Crystal & Symmetry & Method & Remark & E$_f$ [eV atom⁻¹] & measured \\
\hline
TiN & P6$_3$/mmc & DFT (PBE) & - & -1.69 & TiN (NaCl type, Fm-3m): formation enthalpy = -336 kJ/mol (298 K) \\
PdTe$_2$ & Pa$\bar{3}$ & SCAN & doubtful: it includes the strain energy of another functional's geometry & -0.34 & PdTe2 (P-3m1): formation enthalpy = -75.75 kJ/mol (298.15 K, solution calorimetry) \\
HfAgGe & I4/mmm & DFT-LDA & doubtful: it includes the strain energy of another functional's geometry & -0.46 & - \\
Cr$_3$ReSi$_4$ & R3 & LAK & doubtful: it includes the strain energy of another functional's geometry & -0.08 & - \\
Li$_2$MgSi$_2$O$_6$ & R$\bar{3}$ & DFT (PBE) & - & -2.37 & - \\
ordered Sn$_{0.0625}$Ge$_{0.1875}$Si$_{0.75}$ & Cm & r2SCAN meta-GGA & doubtful: it includes the strain energy of another functional's geometry & 0.04 & - \\
WSiGeO$_6$ & P2 & TPSS & doubtful: it includes the strain energy of another functional's geometry & -1.83 & - \\
PbCdSe$_2$ & P$\bar{6}$m2 & r2SCAN+rVV10 & doubtful: it includes the strain energy of another functional's geometry & -0.37 & - \\
SnMoS$_2$Se$_2$ & P3m1 & rVV10 & - & -0.35 & - \\
MgIn$_3$ & Pm$\bar{3}$m & MACE-MPA-0 (machine-learned potential) & - & -0.04 & - \\
TiWC & P3m1 & DFT (PBEsol) & - & -0.54 & - \\
ordered AlSe$_{0.5}$S$_{0.5}$ & P$\bar{3}$m1 & PBE+D3(BJ) & - & -0.78 & - \\
InGa$_2$N$_3$ & P3m1 & PBEsol+D3(BJ) & doubtful: it includes the strain energy of another functional's geometry & -0.54 & - \\
Hf3Zr3Ti2O16 & C2 & DFT (PBEsol) & doubtful: it includes the strain energy of another functional's geometry & -3.47 & - \\
MnCo6 & Cmcm & DFT (PBEsol) & doubtful & 0.24 & - \\
MgGeO$_3$ ilmenite & - & DFT-LDA & doubtful: it includes the strain energy of another functional's geometry & -2.39 & MgGeO3 (phase not stated): formation enthalpy = -1208.3 kJ/mol (298 K) \\
ordered InAs$_{0.5}$Sb$_{0.5}$ & P3m1 & DFT (PBEsol) & - & -0.11 & - \\
ZrPtSi4 & Amm2 & DFT (PBE) & doubtful: it includes the strain energy of another functional's geometry & -0.28 & - \\
HfTi3VN5 & Cm & r2SCAN meta-GGA & - & -1.82 & - \\
NaZnP & P4/nmm & MACE-MPA-0 (machine-learned potential) & - & -0.42 & - \\
ScAuZr$_2$O$_6$ & I$\bar{4}$2m & DFT (PBEsol) & - & -2.67 & - \\
ordered CuIn$_{0.5}$Ga$_{0.5}$O$_2$ & C2/m & r2SCAN+D3(BJ)-ATM & - & -1.40 & - \\
K$_2$FeGaAs$_2$ & Cmce & DFT (PBE) & - & -0.25 & - \\
MnRu$_2$CoGe$_2$ & P3m1 & SevenNet-l3i5 (machine-learned potential) & - & -0.20 & - \\